Calculated properties

When Fe4Ir [I4/m, tetragonal] is calculated with HSE06, the theoretical band gap Eg is 0.00 eV.
When a (100) film of ScAgGa (thickness ≈ 9 Å, indexed as {11-20} in the underlying hexagonal cell, Pd substituted for the outermost Ag) is calculated with HSE06, the theoretical band gap Eg is 0.00 eV.
When the (010) surface of MgCd2O3 [Cc, monoclinic] (5.2-Å-thick slab) is calculated with HSE06, the theoretical band gap Eg is 2.71 eV.
We ran TPSS on Al3PAs2 [Imm2] and found that its theoretical band gap Eg is 1.51 eV.
When Ba2SrO3 [Immm, orthorhombic] is calculated with SCAN+rVV10, the theoretical band gap Eg is 2.49 eV.
We ran HSE06 on the (100) surface of YRhAu2 [I4/mmm, tetragonal] (4.0-Å-thick slab) and found that its theoretical band gap Eg is 0.00 eV.
We ran r²SCAN on CsCl-type OsAl and found that its theoretical band gap Eg is 0.00 eV. When OsAl (Pm-3m) is measured, the band gap is 0 eV (a metal, no gap).
We ran PBEsol on the (100) surface of CdHg4Se3Te2 [Imm2] (4.5 Å film) and found that its theoretical band gap Eg is 1.07 eV.